Computed values

Crystal & Case & Functional & Remark & C_Q(⁷¹Ga) [MHz] \\
\hline
low-density a-InGaZnO4 (ρ = 4.75 g/cm³) & Ga atom (bonded to 4 O at 1.81 to 1.92 Å), pristine, quenched model 8 & r2SCAN with semicore states & such values missed their lab check; a learned potential made the glass & -18.3 \\